Calculated properties

Crystal, Space group, System, Functional, Remark, Result, measured
ordered Mg0.4Cd0.6S, R3m, +1.5% biaxial strain parallel to (0001), DFT (r2SCAN), -, out-of-plane strain normal to (0001) -1.263 %, -
Ag2RuBr6, Fm-3m, at the lattice parameters of K2RuBr6, DFT (r2SCAN), -, magnetic moment 0.22 μB per atom, -
CuAu2SbSe4, I-4, -, DFT (r2SCAN), -, density of states within about 0.4 eV of the Fermi energy 0.361 states/eV per atom; largest normal-mode wavenumber at the simulation cell's Brillouin-zone center 195.1 cm^-1, -
VRe, Pm-3m, -, DFT (r2SCAN), -, resistivity ρ at 300 K 10.6 μΩ cm, -
NbInGa, Cmcm, -, BEEF-vdW, -, density of states within about 0.2 eV of the Fermi energy 0.378 states/eV per atom, -
ZnInAl3, Cm, -, DFT-PBEsol, -, density of states within about 0.4 eV of the Fermi energy 0.398 states/eV per atom, -
Al2SnTe, I-42d, -, GAM, -, min. optical phonon freq. at Γ (imag. as negative) 64.93 cm^-1, -
GaInAsSb, P3m1, +0.75% biaxial strain parallel to (11-20), DFT-PBEsol, -, min. optical phonon freq. at Γ (imag. as negative) 25.93 cm^-1, -
HgZnSeTe, P3m1, -, LAK, doubtful: it includes the strain energy of another functional's geometry, E_form -0.33 eV atom⁻¹, -
InAl2As3, I-4m2, -, DFT-PBEsol, -, elastic stiffness c33 94.99 GPa; elastic stiffness c44 44.55 GPa; Poisson's ratio (Voigt–Reuss–Hill average) 0.280; Vickers hardness predicted by an empirical model 5.185 GPa; polycrystalline longitudinal sound velocity 5.030 km s⁻¹; transverse sound velocity vt of the polycrystalline aggregate 2.782 km s⁻¹, -
MnCo, Pmma, -0.5% biaxial strain parallel to (001), DFT (r2SCAN), -, density of states within about 0.2 eV of the Fermi energy 0.801 states/eV per atom; ⟨vF⟩ 3.198 10⁵ m/s; energy difference ΔE with respect to the unstrained lattice 0.978 meV per atom; mean in-plane normal stress in the tension-positive convention -3.380 GPa, -
BaSr3Ti4O12, P4/mmm, -, G0W0+BSE, -, RI at 589 nm (incl. excitons) 2.496, -
CaCu3B, P-6m2, -, DFT-PBEsol, -, elastic stiffness c33 102.9 GPa; elastic stiffness c44 26.16 GPa; intraband plasma frequency ωp (isotropic average) 5.911 eV; ab-plane unscreened plasma frequency 4.494 eV; Drude plasma frequency for light polarized along c 8.027 eV; ρ0λ averaged over transport directions 10.10 10⁻¹⁶ Ω m², -
Cu2Ge, Fm-3m, -, DFT-PBEsol, without LO-TO splitting, highest-frequency Γ mode without LO–TO splitting 231 cm^-1, -
MgPd2Cu, Fm-3m, -, hybrid DFT (HSE06), -, mean atomic volume 14.4 Å³ per atom, -
CaLa2TiO6, R-3, -, hybrid DFT (HSE06), -, E_form -3.39 eV atom⁻¹, -
In7As3Sb4, R3m, -, DFT (LDA), -, mean atomic volume 31.3 Å³ per atom, -
KAlSeTe, I212121, -, hybrid DFT (HSE06), -, mean atomic volume 33.0 Å³ per atom, -
LiCeS2, R-3m, -, DFT-PBEsol, -, density of states within about 0.4 eV of the Fermi energy 1.620 states/eV per atom; spin polarization near the Fermi level 80.67 %; largest normal-mode wavenumber at the simulation cell's Brillouin-zone center 262.6 cm^-1; largest local magnetic moment (spin contribution) 0.852 μB, -
KMg4Sb3, P4/mmm, -, MS0, -, mean atomic volume 30.9 Å³ per atom, -
TiVSi, P4/nmm, +2% uniaxial strain along [100], N12, -, density of states within about 0.2 eV of the Fermi energy 0.547 states/eV per atom; energy difference ΔE with respect to the unstrained lattice 0.087 meV per atom; uniaxial stress (tension positive) 0.064 GPa, -
LiScBr4, P2/m, -, rVV10, -, computed band gap Eg 2.10 eV, -
MgHgZnSe3, P3m1, -, mTASK, -, hole conductivity effective mass (directional harmonic mean) 0.356 m₀, -
ZrVBr6, P-31m, at 4.5 GPa, SevenNet-l3i5+D3(BJ) (machine-learned potential), -, largest normal-mode wavenumber at the simulation cell's Brillouin-zone center 298.6 cm^-1, -
MoSiGe, P3212, external pressure of 3 GPa, DFT-PBEsol, without LO-TO splitting, highest-frequency Γ mode without LO–TO splitting 363 cm^-1, -
CaMg3H4P4, P2, -, DFT-PBEsol, -, min. optical phonon freq. at Γ (imag. as negative) 91.59 cm^-1; ε∞ (isotropic average) 6.695; long-wavelength refractive index n∞ averaged over polarisation directions 2.587, -
Ta2O5, Pmmn, "+4.5% (001) biaxial strain, out-of-plane dimension fixed", DFT (r2SCAN), -, ε∞ (isotropic average) 5.003; long-wavelength refractive index n∞ averaged over polarisation directions 2.237, "unstrained Ta2O5 (phase not stated): electronic permittivity = 4.8, refractive index = 2.24 (single crystal, at 514.5 nm)"
C2HgN2S2, P21/c, -, DFT (LDA), doubtful: it includes the strain energy of another functional's geometry, E_form 0.31 eV atom⁻¹, "C2HgN2S2 (thiocyanate, C2/m): formation enthalpy = 48 kcal/mol (single crystal)"
HfRh2Ni, P4/mmm, -, DFT (r2SCAN), -, mean atomic volume 14.3 Å³ per atom, -
Nb2IrPd, P4/mmm, -, DFT-PBEsol, -, min. optical phonon freq. at Γ (imag. as negative) 102.3 cm^-1; basal-plane ρe-ph at 300 K 16.45 μΩ cm; ρph(300 K) along c 21.00 μΩ cm; electron-phonon coupling strength λ 0.722; electron mean free path (EMFP) at 300 K 5.178 nm, -
B5N3Sb2, Imm2, -, hybrid DFT (HSE06), doubtful: it includes the strain energy of another functional's geometry, E_form 0.05 eV atom⁻¹, -
CaPtAl2, R3m, -, DFT-PBEsol, -, ΘD (elastic) 328.3 K, -